Compound, Symmetry, Case, Functional, Density of states within about 0.4 eV of the Fermi energy [states/eV per atom], Electron spin polarization in an energy window around E_F [%], net magnetic moment of the simulation cell (spin only) [Bohr magnetons], Largest local magnetic moment (spin contribution) [Bohr magnetons]
TiMo₃C₂N₂, "P3m1, trigonal", "neutral Ti on the Mo site (Ti_Mo) (site 1 of 3), 32-atom supercell", r2SCAN, 0.340, -7.12, 3.728, 0.496